DFT results

## Mo₆Cr₇ (R3̄m)
MACE-MPA-0 (machine-learned potential) results
shear modulus (Hill average): 70.00 GPa
Young's modulus (Hill average): 187.4 GPa
elastic constant C11: 286.4 GPa
elastic constant C12: 145.6 GPa
elastic constant C13: 139.1 GPa
elastic constant C33: 321.3 GPa

## FeV3O6F2 (Amm2)
DFT (r2SCAN) results
net magnetic moment: 0.74 μB per atom

## BaCdF2Cl2 (R-3m)
DFT-PBE results
density: 4.199 g/cm³
mean distance to the nearest neighbour: 2.713 Å
lattice constant a: 4.247 Å
lattice constant c: 27.24 Å
mean distance from the Cd site to its 6 nearest neighbours: 2.537 Å

## magnesium hafnate (C2/m)
revPBE results
remark: doubtful: it includes the strain energy of another functional's geometry
formation energy: -2.79 eV per atom

## GaAl₃Sb₄ (Pmm2), under 2 GPa
LAK results
remark: doubtful
density of states within about 0.2 eV of the Fermi level: 0.486 states/eV per atom

## Re2V2S7Te (P3m1)
PBE+D3(BJ) results
density of states within about 0.4 eV of the Fermi level: 0.656 states/eV per atom
spin polarisation near the Fermi level: -3.24 %
largest spin moment on one atom: 0.596 μB

## MnFe₂ (Fmmm), [001]–[100] shear strain: +4.5%
PW91 results
net magnetic moment: 1.79 μB per atom

## zinc-blende ZnTe, -0.8% strain applied along the [001] axis
bond-order (force field) results
energy relative to the unstrained cell: 0.226 meV/atom
uniaxial stress, positive in tension: -0.327 GPa

## CoPdSi₄ (R3̄m)
DFT-PBEsol results
density of states within about 0.4 eV of the Fermi level: 0.227 states/eV per atom

## Ca₂TaSnO₆ (P4/mmm), under 2.5 GPa
DFT (LDA) results
change in volume: -1.496 %

## SiGe7 (Pmm2), +0.5% biaxial strain in the (001) plane
DFT (LDA) results
remark: doubtful: so small a gap may close between the k-points
theoretical band gap: 0.05 eV

## PdPt₃Ge₂Si₂ (Pm)
MACE-MPA-0 (machine-learned potential) results
volume: 15.9 Å³ per atom

## Cs₂Sn₂Cl₃Br₃ (Pmm2), under biaxial strain of -2.4% in the (001) plane
PET-OMAD-S (machine-learned potential) results
volume: 34.9 Å³ per atom

## Sn₂VSe₆, 2D slab, in-plane strain: +0.75%, biaxial
DFT (LDA) results
work function: 5.83 eV

## titanium orthosilicate (Cmmm), under biaxial strain of -2.25% in the (010) plane, other dimensions fixed
PET-OMat-S (machine-learned potential) results
energy relative to the unstrained cell: 23.34 meV/atom
mean in-plane stress, positive in tension: -18.70 GPa

## MgSn₅O₆ (P4mm)
PBE+D3(BJ) results
mean electron effective mass: 0.34 electron masses

## BaPbTi₂O₆ (I4mm), under biaxial strain of +1% in the (110) plane
DFT-PBE results
strain normal to the (110) plane: -0.816 %

## Mg₃ZnO₄ (P4̄3m), under biaxial strain of -0.5% in the (001) plane
DFT-PBE results
energy relative to the unstrained cell: 0.230 meV/atom
mean in-plane stress, positive in tension: -0.531 GPa

## AgPd6AuSn4 (C2/m), -1% biaxial strain in the (001) plane
PET-OMAD-S (machine-learned potential) results
volume: 16.8 Å³ per atom

## MgZn₂O₃ (P3m1), under biaxial strain of +0.75% in the (0001) plane
DFT-PBE results
energy relative to the unstrained cell: 0.935 meV/atom
mean in-plane stress, positive in tension: 1.497 GPa

## Pb₃ZnS₃Se (Pm)
PET-MAD-S 1.6+D3(BJ) (machine-learned potential) results
lowest optical phonon at the zone centre (negative if imaginary): -25.60 cm⁻¹

## Zr3Hf (Pm-3m)
DFT-PBE results
density of states within about 0.2 eV of the Fermi level: 1.486 states/eV per atom
mean Fermi velocity: 4.366 10⁵ m/s
Drude plasma energy (mean over directions): 6.184 eV
resistivity times mean free path, ρλ (mean over directions): 6.286 10⁻¹⁶ Ω m²

## BeCd₂ZnSe₄ (Pm)
DFT-PBE results
mean electron effective mass: 0.11 electron masses

## SrCaSn₂O₆ (P4/mmm)
DFT-PBE results
theoretical band gap: 1.30 eV